DFT results

cubic La₆C₂SnSb (Fm-3m) / HSE03 / computed bandgap energy: 0.00 eV
tetragonal Pb₂SnSiAs₄ (I-4) / GLLB-SC (remark: doubtful) / orientationally averaged effective hole mass (harmonic average): 0.563 mₑ
HgPbSeTe (R3m) / PBEsol0 / computed bandgap energy: 0.95 eV
monoclinic V₈CrTa (C2/m) / DFT-r2SCAN / mass density: 7.855 g/cc / mean nearest-neighbor separation: 2.512 Å / a-axis lattice constant: 12.31 Å / lattice constant b: 4.260 Å / c-axis lattice parameter: 5.209 Å / ∠(a, c) of the conventional cell: 97.52 deg
monoclinic Bi₂InSbTe₆ (Pm) / r2SCAN0 / computed minimum direct band gap: 1.715 eV
Hf3ZrS8 (R-3m) / HSE06+D3 / average volume per atom: 23.3 Å³/atom
orthorhombic RuIrCu₂Al₂ (Fmm2) / DFT-r2SCAN / mass density: 9.741 g/cc / mean nearest-neighbor separation: 2.416 Å / a-axis lattice constant: 4.655 Å / lattice constant b: 9.162 Å / c-axis lattice parameter: 7.584 Å / mean Ir-site bond distance (CN = 13): 2.755 Å
IrBiSe (P213), +0.8% uniaxial strain along [111] / DFT-r2SCAN / average volume per atom: 21.4 Å³/atom
tetragonal Cs₃RbS₂ (P-4m2) / DFT-PBEsol / orientationally averaged effective hole mass (harmonic average): 1.920 mₑ / Hill-averaged shear modulus GH: 6.55 GPa / aggregate Young's modulus Y (VRH): 17.30 GPa / c11: 24.42 GPa / c12: 13.97 GPa
tetragonal Ba₄Bi₂S (I4/mmm), at p = 3 GPa / DFT-HSE06 / relative volume change: -8.323 %
trigonal CoIrNiSi₆ (P3m1) / SCAN / density of states within about 0.2 eV of the Fermi energy: 0.231 states/eV per atom
orthorhombic LaCu₂AsP (Cmmm) / DFT-r2SCAN / mass density: 6.908 g/cc / mean nearest-neighbor separation: 2.533 Å / a-axis lattice constant: 5.595 Å / lattice constant b: 11.33 Å / c-axis lattice parameter: 5.640 Å